Calculated properties

- Ba3Ho4O9(10-11) surface (R32), O termination above O and Ba, from the bulk band edges: HSE (remark: 4f levels left out) valence band maximum below the vacuum level 5.45 eV
- NiInGaF6(11-22) surface (P312), F termination above NiInGaF4, from the bulk band edges: r2SCAN+U valence band maximum below the vacuum level 6.50 eV
- CaCu2F9 (P321), (01-11) surface, ending in F over 3 F, from the bulk band edges: HSE (remark: The work function lies outside the usual range, so it may be wrong; The electron affinity lies outside the usual range, so it may be wrong) valence band maximum below the vacuum level 9.53 eV
- KNH2 (potassamide) (P21/m), (001) facet, 2 H termination above N, from the bulk band edges: r2SCAN+rVV10 valence band maximum below the vacuum level 4.03 eV
- La15GdO24(110) surface (C2), LaO2 termination above O, from the bulk band edges: r²SCAN valence band maximum below the vacuum level 4.37 eV
- MgCd7Te8(110) surface (F-43m), MgCd3Te4 termination above Cd4Te4, from the bulk band edges: r2SCAN+rVV10 valence band maximum below the vacuum level 5.59 eV
- CaGa2As2(10-14) surface (R-3m), Ga termination above CaAs2, from the bulk band edges: r²SCAN valence band maximum below the vacuum level 3.14 eV
- MnNbF6(100) surface (Fm-3m), F termination above MnNbF4, from the bulk band edges: HSE valence band maximum below the vacuum level 5.83 eV
- Bi2Si2O7(010) surface (C2/m), Bi termination above 2 O, from the bulk band edges: r²SCAN valence band maximum below the vacuum level 5.56 eV
- rock-salt potassium hydride(100) surface, KH termination above KH, from the bulk band edges: HSE valence band maximum below the vacuum level 4.57 eV
- InNbO4 (indium orthoniobate) (C2/m), (001) facet, O termination above O and InO, from the bulk band edges: HSE valence band maximum below the vacuum level 7.62 eV
- LaP5 (lanthanum pentaphosphide) (P21/m), (010) facet, P termination above half a layer of P, half a layer of P, P and La2P2, from the bulk band edges: r²SCAN valence band maximum below the vacuum level 4.61 eV
- Ba4HfO6(10-11) surface (R-3c), O termination above 2 Ba, from the bulk band edges: r²SCAN valence band maximum below the vacuum level 3.23 eV
- K3Mo2Br9(0001) surface (P63/m), K termination above 3 Br, from the bulk band edges: r2SCAN+U+rVV10 valence band maximum below the vacuum level 6.48 eV
- SrBiO3(10-1) surface (P21/c), O termination above O and O, from the bulk band edges: r²SCAN valence band maximum below the vacuum level 4.48 eV
- half-Heusler ZrPtSn(111) surface, Sn termination above Pt, from the bulk band edges: HSE valence band maximum below the vacuum level 4.68 eV
- Cd2Ge2AsP3(11-1) surface (C2), P termination above Ge, from the bulk band edges: r²SCAN valence band maximum below the vacuum level 5.31 eV
- NaCu2(SeO4)2(OH)2(20-1) surface (C2/m), O termination above O, Se and H, from the bulk band edges: HSE valence band maximum below the vacuum level 9.89 eV
- MgCd2ZnTe4(102) surface (I-4), MgCd2ZnTe3 termination above Te, from the bulk band edges: r2SCAN+rVV10 valence band maximum below the vacuum level 5.67 eV
- Ti2Pt2GaBi(101) surface (I-42d), Pt termination above TiBi, from the bulk band edges: r²SCAN valence band maximum below the vacuum level 4.53 eV
- Ti2Mn2CoIrSi2(101) surface (P-4m2), 2 Mn termination above 2 Si, from the bulk band edges: r²SCAN valence band maximum below the vacuum level 3.48 eV
- ilmenite-type ZnGeO3 (R-3), (10-11) surface, ending in O over Ge, from the bulk band edges: HSE valence band maximum below the vacuum level 9.17 eV
- Y3ScO6(201) surface (Ia-3), Y termination above YO2, from the bulk band edges: r²SCAN valence band maximum below the vacuum level 5.13 eV
- Cs3NaPb4(010) surface (Cmcm), Cs termination above 2 Pb, from the bulk band edges: r²SCAN valence band maximum below the vacuum level 2.30 eV
- CuInTeS(101) surface (I212121), Cu termination above Te, from the bulk band edges: HSE valence band maximum below the vacuum level 5.25 eV
- RbLiBr2 (Cmcm), (100) surface, ending in RbLiBr2 over RbLiBr2, from the bulk band edges: HSE valence band maximum below the vacuum level 7.03 eV
- MnHP2O7 (manganese(III) hydrogen diphosphate) (P21/c), (001) facet, Mn termination above HO4, from the bulk band edges: r2SCAN+U valence band maximum below the vacuum level 8.22 eV
- CdZnTeSe (R3m), (01-18) surface, ending in CdSe over ZnTe, from the bulk band edges: r2SCAN+rVV10 valence band maximum below the vacuum level 5.70 eV
- Cu2MgSnTe4(110) surface (I-42m), MgSnTe2 termination above Cu2Te2, from the bulk band edges: HSE valence band maximum below the vacuum level 5.39 eV
- CuGaGeTe4(001) surface (I-4), 2 Te termination above CuGe, from the bulk band edges: r2SCAN+rVV10 valence band maximum below the vacuum level 5.06 eV
- K2Mo2O7 (P-1), (010) surface, ending in 2 O over K, from the bulk band edges: r²SCAN valence band maximum below the vacuum level 7.46 eV
- YAg(CO3)2(11-1) surface (C2/c), O termination above CO, O, Ag, O and YCO2, from the bulk band edges: r²SCAN valence band maximum below the vacuum level 8.26 eV